Calculated properties

DFT-PBEsol gives Se on N's site in wurtzite AlN [P63mc] (charge -1) a Se-Al bond length (2 nearest Al atoms) of 2.28 Å, a Se–Al bond-stretching force constant (2 nearest Al neighbours) of 10.3 eV/Å², a Se–Al distance (3rd nearest Al atom) of 2.33 Å, a Se–Al bond-stretching force constant k (3rd closest Al atom) of 7.8 eV/Å², a d(Se–Al) for the 4th nearest Al atom of 2.39 Å and a Se–Al stretching force constant for the 4th nearest Al atom of 5.8 eV/Å².